Computed values

compound, system, method, remark, IR intensity per cell summed over both in-plane directions [km/mol]
Q³ α-cristobalite SiO2(101) surface (4.9 SiOH nm⁻²), "band of the bend of OH bonded to Hf and Si (one mode per cell) at the reacting site after the step O-HfBr3* + H2O → O-HfBr2(OH)* + HBr (earlier: HfBr4 binds at O-H and loses Br as HBr), computational cell 1.6 nm² in area", PBEsol, "not checked against measurements; the product may have lower forms; rough, from few k-points", 260